Simulation summary

r²SCAN predicts that a neutral C-on-N antisite (next to 6 Ta) in TaMoCN (space group P3m1) (32-atom cell, from the pure elements) has an energy of formation of 1.89 eV.